First-principles data

Within PET-OMat-S (machine-learned potential), BaNi2Ge in P63/mmc is found to have a volume of 20.9 Å³ per atom. Within DFT-PBEsol, RhO2 in Pa-3 is found to have a volume of 9.3 Å³ per atom. Within optB88-vdW, Ag3TeS3 in P2_1/m is found to have a volume of 23.8 Å³ per atom. HfTi3C2As2 in P3m1 was studied in DFT-PBEsol, where its volume equals 13.5 Å³ per atom. Within DFT-PBEsol, CaYAgS3 in P2_1/m is found to have a volume of 21.4 Å³ per atom. Mn3FeCoGe3 in P6322 was studied in DFT-PBEsol, where its volume equals 12.6 Å³ per atom. SrCu2Sn in R-3m was studied in DFT-r2SCAN, where its volume equals 22.8 Å³ per atom. Ru2Co3Ni in P3m1 was studied in PET-OMat-S (machine-learned potential), where its volume equals 12.1 Å³ per atom.